Calculations on the etch step SF4(g) → F (on 2 Ga) + SF3 (on 1 O) (SF4 breaking its S-F bond) on bare β-Ga2O3(010) (1.37 nm² cell) with r2SCAN+rVV10 (remark: the surface is metastable, as it has a lower form; charges from the smooth valence density) yield a Σq_Bader (gas-derived atoms, products adsorbed) of -0.22 e.
Calculations on the reaction PH3(g) → PH2* + H* (dissociative adsorption; PH2 goes to the Al atom and H to the N atom) at two top atoms that face each other across a trough (bare Al and bare N) on pristine (10-10) facet of AlN (A_cell = 1.23 nm²) with r2SCAN+rVV10 (remark: charges from the smooth valence density) yield a combined Bader charge of the gas-phase-derived atoms at the saddle point of -0.09 e and a q_Bader of the atoms that came from the gas, with the products adsorbed of -0.27 e.